CaPtH4 [Immm] / PBEsol / volume per atom 10.4 Å³ per atom
Rh3Sn [I4/mmm], -2% biaxial strain in the (100) plane / PBEsol (remark: without LO-TO splitting) / highest Γ-point phonon frequency 239 cm-1
Cd3ZnSe4 [R3m] / HSE06 / computed band gap E_g 1.57 eV
NaErO2 [I41/amd] / r2SCAN+SOC / maximum local spin moment 2.855 μB / largest orbital moment magnitude on any atom 1.007 μB
RhPt3 [P4/mmm] / r2SCAN / near-Fermi-level density of states (DOS, window half-width ≈ 0.2 eV) 1.834 states/eV per atom / free-carrier plasma energy averaged over all directions 7.534 eV / ħω_p,ab 7.803 eV / intraband plasma frequency ω_p (E ∥ c) 6.965 eV / ⟨ρλ⟩ (orientational average) 3.960 10⁻¹⁶ Ω m² / product of resistivity and electron mean free path in the ab plane 3.717 10⁻¹⁶ Ω m²
Cd3Hg3S2Se4 [P-3m1] / PBEsol / volumetric mass density 8.431 g/cm^3 / average distance from each atom to its closest neighbor 2.778 Å / a 3.929 Å / lattice constant c 19.43 Å / mean Hg-site bond distance (CN = 6) 2.823 Å
Na2ScInI6 [R3] / AK13 / computed lowest direct band-gap energy E_dir 2.238 eV
Ni2CuIn [I4/mmm] / MS-B86bl / heat of formation -0.06 eV/atom
alpha-N [Pa-3], pressure: 4.5 GPa / rev-vdW-DF2 / volume per atom 14.5 Å³ per atom
Hg3STeSe [Cc] / BEEF-vdW / incompressibility 36 GPa
CoAg3C6As6 [P-31m] / DD-RSH-CAM / computed band gap E_g 1.76 eV
Na2Li2CaP2 [R-3m] / SG4 (remark: doubtful) / directionally averaged hole effective mass (harmonic mean) 0.381 mₑ